First-principles data

zincblende Sn0.5Ge0.5 by PET-MAD-S 1.6 (machine-learned potential) -> energy per atom referenced to the P2/c structure -265.9 meV atom⁻¹